DFT results

When a Ge-for-Si substitution (Ge$_\text{Si}$) in alpha-quartz SiO$_2$ [P3$_2$21, #154] (charge -1, spin 1/2, about C1 symmetry, nucleus: O with 1 Si at 1.59 Å and 1 Ge at 1.88 Å, 1.88 Å from the atom with the most spin, mean of 2 alike) is calculated with DD-PBE0 on HSE06 geometries (remark: a lower, rearranged state exists), the ¹⁷O A$_{iso}$ is -143 MHz, the b(¹⁷O) in A∥ = a + 2b is -31.9 MHz and the local spin population from Voronoi analysis is 0.192 electrons.
When a Cu-for-Hf substitution (Cu$_\text{Hf}$) in monoclinic HfO$_2$ [P2$_1$/c, #14] (charge 0, spin 1/2, about C1 symmetry, nucleus: O with 2 Hf at 2.06 to 2.09 Å and 1 O at 2.35 Å, with the most spin) is calculated with HSE06 (remark: a lower, rearranged state exists), the ¹⁷O A$_{iso}$ is -45.8 MHz, the b(¹⁷O) in A∥ = a + 2b is -119 MHz, the quadrupolar coupling constant χ of oxygen-17 is -13.1 MHz, the nuclear quadrupole coupling asymmetry η is 0.27, the local spin population from Voronoi analysis is 0.775 electrons and the l = 0 projected spin population in the atom's PAW sphere is 0.011 electrons.